r2SCAN-D4//ωB97X-D3(BJ) run on dissociative electron ionisation of an isolated BCl2(NC4H8) molecule into BCl2⁺, neutral NC4H8 and 2 outgoing electrons, ligand: pyrrolidino (remark: not checked against measurements) finished: thermochemical threshold Eth(0 K) = 12.47 eV
r²SCAN run on amorphous indium gallium zinc oxide with an atomic ratio of In:Ga:Zn = 2:3:1, O atom (bonded to 1 In, 2 Ga and 1 Zn; 2.59 Å from the defect) at interstitial H (charge +1; as a hydroxyl; nearest metals Zn at 2.3 Å, Zn at 2.4 Å, Ga at 2.4 Å, Ga at 2.5 Å and In at 3.0 Å) (remark: such values missed their lab check; a learned potential made the glass) finished: ¹⁷O NMR quadrupolar coupling parameter C_Q = 1.84 MHz, asymmetry ηQ of the quadrupole coupling tensor = 0.49
r2SCAN+rVV10 with HSE06 band edges run on 2H-molybdenum(IV) selenide, Bi_Mo center (remark: not converged with the cell's size; spin-orbit coupling matters here, and is left out; this method missed its lab check) finished: acceptor ionization energy (0/-) = 0.50 eV, charge-state transition level (0/-) under the CBM = 0.89 eV
ωB97X-D3(BJ) run on transition state for the gas-phase protolysis reaction Ti(NH2)2Br2 + NH3 → Ti(NH2)3Br + HBr, singlet PES finished: bond-breaking Ti···Br distance = 4.07 Å, Ti–Br Mayer BO (bond being broken) = 0.05, bond-breaking H···N distance = 1.58 Å, H–N Mayer BO (bond being broken) = 0.20, Ti-N distance (forming bond) = 1.94 Å, Mayer bond order of the forming Ti-N bond = 0.93